First-principles data

amorphous gallium-zinc oxide (1:5 Ga:Zn), Zn atom (bonded to 4 O; 3.64 Å from the defect) at interstitial H (charge -1; as H on metal; nearest metals Zn at 1.6 Å, Zn at 1.8 Å, Zn at 3.0 Å, Zn at 3.0 Å and Zn at 3.2 Å) by r2SCAN (remark: not checked against measurements; a learned potential made the glass; usually not the lowest form at this charge; without the cell's charged background, about 0.2 eV higher per unit of positive charge; with the core hole its sign may differ) => ΔE_B(Zn 1s, initial state) with respect to the pristine-film Zn average -0.12 eV, initial-state ΔBE(Zn 1s) vs. the same atom without the defect -0.14 eV